## Cd(N₂H₅)₂(SO₄)₂ in P-1, electrons as charge carriers
r2SCAN + spin-orbit coupling results
S at carrier concentration 1e+18 cm⁻³ and T = 600 K: -565 μV K⁻¹
S at carrier concentration 1e+19 cm⁻³ and T = 600 K: -368 μV K⁻¹
S at carrier concentration 1e+20 cm⁻³ and T = 600 K: -181 μV K⁻¹
S at carrier concentration 1e+21 cm⁻³ and T = 600 K: -51 μV K⁻¹

## PrCoAl₄ in Pmma, holes
r2SCAN + spin-orbit coupling results
remark: The undoped crystal's own electrons and holes change the coefficient by 10 μV/K or more up to 10²¹ per cm³ at 300 K, up to 10²¹ at 600 K and up to 10²¹ at 900 K, and the second set's often at heavier doping and lower temperature too. Those values, of which some even have their sign reversed, hang on the overlap, and on giving electrons and holes the same relaxation time. In the DFT code and without spin-orbit coupling, HSE06 gives these bands no gap
S at carrier concentration 1e+18 cm⁻³ and T = 600 K: -10 μV K⁻¹
S at carrier concentration 1e+19 cm⁻³ and T = 600 K: -10 μV K⁻¹
S at carrier concentration 1e+20 cm⁻³ and T = 600 K: -8 μV K⁻¹
S at carrier concentration 1e+21 cm⁻³ and T = 600 K: 12 μV K⁻¹

## BaErCuS₃ in Cmcm, electrons as charge carriers
DFT-HSE06 results
S at carrier concentration 1e+18 cm⁻³ and T = 600 K: -511 μV K⁻¹
S at carrier concentration 1e+19 cm⁻³ and T = 600 K: -315 μV K⁻¹
S at carrier concentration 1e+20 cm⁻³ and T = 600 K: -138 μV K⁻¹

## BN in Fmm2, holes
r2SCAN + spin-orbit coupling results
S at carrier concentration 1e+18 cm⁻³ and T = 600 K: 657 μV K⁻¹
S at carrier concentration 1e+19 cm⁻³ and T = 600 K: 459 μV K⁻¹
S at carrier concentration 1e+20 cm⁻³ and T = 600 K: 266 μV K⁻¹
S at carrier concentration 1e+21 cm⁻³ and T = 600 K: 111 μV K⁻¹

## Mg₂ScNbN₄ in P2/m, holes
r2SCAN + spin-orbit coupling results
remark: The undoped crystal's own electrons and holes change the coefficient by 10 μV/K or more up to 10¹⁸ per cm³ at 600 K and up to 10¹⁹ at 900 K, and the second set's often at heavier doping and lower temperature too. Those values, of which some even have their sign reversed, hang on the gap, and on giving electrons and holes the same relaxation time. r2SCAN usually makes a gap too narrow. HSE06 gives these bands a gap of 1.08 eV
S at carrier concentration 1e+18 cm⁻³ and T = 600 K: 489 μV K⁻¹
S at carrier concentration 1e+19 cm⁻³ and T = 600 K: 463 μV K⁻¹
S at carrier concentration 1e+20 cm⁻³ and T = 600 K: 280 μV K⁻¹
S at carrier concentration 1e+21 cm⁻³ and T = 600 K: 131 μV K⁻¹

## Ba3Bi2TeO9 in P-3c1, electrons
r2SCAN + spin-orbit coupling results
S at carrier concentration 1e+18 cm⁻³ and T = 600 K: -510 μV K⁻¹
S at carrier concentration 1e+19 cm⁻³ and T = 600 K: -314 μV K⁻¹
S at carrier concentration 1e+20 cm⁻³ and T = 600 K: -136 μV K⁻¹
S at carrier concentration 1e+21 cm⁻³ and T = 600 K: -46 μV K⁻¹

## Ba₂SrTi₂O₇ in I4/mmm, holes
HSE06 + spin-orbit coupling results
S at carrier concentration 1e+18 cm⁻³ and T = 600 K: 855 μV K⁻¹
S at carrier concentration 1e+19 cm⁻³ and T = 600 K: 657 μV K⁻¹
S at carrier concentration 1e+20 cm⁻³ and T = 600 K: 459 μV K⁻¹
S at carrier concentration 1e+21 cm⁻³ and T = 600 K: 260 μV K⁻¹

## ErBi in Fm-3m, holes
DFT-HSE06 results
S at carrier concentration 1e+18 cm⁻³ and T = 600 K: -10 μV K⁻¹
S at carrier concentration 1e+19 cm⁻³ and T = 600 K: -10 μV K⁻¹
S at carrier concentration 1e+20 cm⁻³ and T = 600 K: -9 μV K⁻¹
S at carrier concentration 1e+21 cm⁻³ and T = 600 K: 10 μV K⁻¹